Calculations on L1₁-ordered CuPt (+2% biaxial strain in the (0001) plane) with PBE yield a perpendicular strain ε⊥ along the (0001) normal of -1.709 %. With PET-OMat-S (machine-learned potential), we obtain for ordered Hg0.5Zn0.5S [P3m1] (-1% biaxial strain in the (11-20) plane) a strain energy per atom of 1.410 meV/atom and a mean in-plane stress σ∥ (positive = tensile) of -0.960 GPa. Measurements on Mn (I-43m) find a bulk modulus of 118 GPa (293 K). With PBE, we obtain for Mn [Fm-3m] a bulk modulus of 284 GPa. With PW91, we obtain for an ultrathin sheet of InBi2SbTe6 (remark: doubtful) an ionization potential of 5.31 eV. Calculations on Pd6GeSi2 [P-6] with PBE (remark: doubtful: the k-mesh, or the interpolation on it, may be too coarse) yield a D(E) averaged from about 0.2 eV below to about 0.2 eV above EF of 0.224 states/eV per atom. With PET-OMat-S (machine-learned potential), we obtain for the Mn-Ru-Co-Sn compound MnRuCo2Sn2 [P-3m1] a bulk modulus of 161 GPa. With MACE-MPA-0 (machine-learned potential), we obtain for tin aluminum tantalum oxide (Sn2AlTaO6) [P4/mmm] (remark: without LO-TO splitting) a highest phonon wavenumber at q = 0 (without LO–TO splitting) of 648 cm-1. Calculations on CuV2S4 [Fd-3m] with MACE-MPA-0 (machine-learned potential) yield a mean atomic volume of 17.1 A^3/atom. With PBEsol, we obtain for vacancy-ordered double perovskite SnCs2I6 (+0.75% biaxial strain in the (001) plane) a ρ of 4.914 g/cm^3, a mean NN distance of 3.140 Å, a d_min(I–first shell) of 2.869 Å, a d_max from I to its first coordination shell of 2.874 Å and a perpendicular strain ε⊥ along the (001) normal of -0.926 %. Calculations on tin telluride (SnTe) [Fm-3m] (on the lattice of GeTe) with SCAN (remark: doubtful) yield a D(E) averaged from about 0.2 eV below to about 0.2 eV above EF of 0.132 states/eV per atom. Calculations on SnSi2CGe2 [P3m1] with r²SCAN+rVV10 yield a D(E) averaged from about 0.2 eV below to about 0.2 eV above EF of 0.243 states/eV per atom. Calculations on lutetium gallium aluminum oxide (LuGa2AlO6) [R3] with MACE-MPA-0 (machine-learned potential) yield a Hill shear modulus of 77.61 GPa, an isotropic Young's modulus in the Voigt–Reuss–Hill (VRH) scheme of 204.2 GPa, an elastic modulus C11 of 319.0 GPa, an elastic modulus C12 of 157.3 GPa, an elastic modulus C13 of 110.2 GPa and an elastic modulus C33 of 276.9 GPa. Calculations on titanium molybdenum tantalum selenide (TiMo2TaSe8) [Pmm2] with r²SCAN+rVV10 yield a heat of formation of -0.86 eV atom⁻¹. With PBE, we obtain for titanium molybdenum nitride (TiMo2N3) [P-3m1] a lowest zone-center optical phonon frequency (negative if imaginary) of 101.0 cm-1. Calculations on PtSn2Nb2S10 [Cm] with PBE+D3(BJ) yield a lattice parameter along the a axis of 22.25 Å, a b lattice parameter of 3.548 Å, a c-axis lattice parameter of 8.464 Å, a ρ of 4.952 g/cm^3, a mean NN distance of 2.427 Å and a conventional unit-cell parameter β of 109.5 deg. With PBE+D3(BJ), we obtain for Al2Ga2Se3S [P3m1] (at 3 GPa) a lattice parameter along the a axis of 3.645 Å, a c-axis lattice parameter of 30.58 Å, a ρ of 4.364 g/cm^3, a mean NN distance of 2.397 Å, a d_min(Ga–first shell) of 2.409 Å and a d_max from Ga to its first coordination shell of 2.431 Å. With PBE, we obtain for vacancy-ordered double perovskite Rb2TeBr6 [Fm-3m] a calculated direct band gap of 2.270 eV. With Stillinger-Weber (force field), we obtain for cadmium mercury zinc sulfide (Cd2HgZn3S6) [P3m1] a bulk modulus of 81 GPa. Calculations on gold copper phosphide (AuCuP) [P4/nmm] with PET-OMat-S (machine-learned potential) yield a lowest zone-center optical phonon frequency (negative if imaginary) of -70.25 cm-1. With PBEsol, we obtain for CoPt2Ni3 [Cm] a mean atomic volume of 12.2 A^3/atom. With PBEsol, we obtain for a sheet of HfSSe (+0.8% biaxial strain in its plane) a mean NN distance of 2.583 Å, a geometric thickness (center to center of the outermost atoms) of 2.986 Å, a d_min(Hf–first shell) of 2.539 Å and a d_max from Hf to its first coordination shell of 2.672 Å. Calculations on ordered Sn0.5Si0.5O2 [F-43m] with PBE+U yield a calculated energy band gap of 2.26 eV. With PBE, we obtain for Ti3Hf2W3Si8 [Pmm2] a D(E) averaged from about 0.4 eV below to about 0.4 eV above EF of 0.527 states/eV per atom. Measurements on unstrained MgO (phase not stated) find a band gap of 7.8 eV (bulk value, approximate). Calculations on magnesium oxide (MgO) [P42/mnm] (on the lattice of ZnO) with revPBE yield a calculated energy band gap of 3.68 eV.